Computed values

r2SCAN+U run on La3MoO7 (P2_12_12_1) (remark: without LO-TO splitting) finished: highest zone-center phonon frequency = 780 cm⁻¹
r2SCAN+U+rVV10 run on Co(PF6)2 (P-1) (remark: without LO-TO splitting) finished: highest zone-center phonon frequency = 942 cm⁻¹
r²SCAN run on BaTm2ZnO5 (Pnma) (remark: without LO-TO splitting) finished: highest zone-center phonon frequency = 619 cm⁻¹
r²SCAN run on CaAg2SnF8 (P2/m) (remark: has imaginary modes; without LO-TO splitting) finished: highest zone-center phonon frequency = 550 cm⁻¹
r²SCAN run on AgZn3F8 (Cm) (remark: has imaginary modes; without LO-TO splitting) finished: highest zone-center phonon frequency = 526 cm⁻¹
r²SCAN run on Sn4P3 (R-3m) (remark: without LO-TO splitting) finished: highest zone-center phonon frequency = 249 cm⁻¹
r²SCAN run on Y4Al4O11 (Pm) (remark: without LO-TO splitting) finished: highest zone-center phonon frequency = 731 cm⁻¹
r2SCAN+rVV10 run on Ruddlesden-Popper Rb3Cd2Cl7 (remark: without LO-TO splitting) finished: highest zone-center phonon frequency = 264 cm⁻¹